First-principles data

G0W0@ωB97X-D3(BJ)//ωB97X-D3(BJ) predicts that gaseous Zn(NEt2) (name: (diethylamido)zinc) (remark: not checked against measurements) has an EB of occupied level 1 (numbered from the HOMO, degenerate levels grouped) of 7.6 eV, an EB of occupied level 2 (numbered from the HOMO, degenerate levels grouped) of 7.7 eV, an EB of occupied level 3 (numbered from the HOMO, degenerate levels grouped) of 10.9 eV, an EB of occupied level 4 (numbered from the HOMO, degenerate levels grouped) of 11.5 eV, an EB of occupied level 5 (numbered from the HOMO, degenerate levels grouped) of 12.0 eV and an EB of occupied level 6 (numbered from the HOMO, degenerate levels grouped) of 12.2 eV.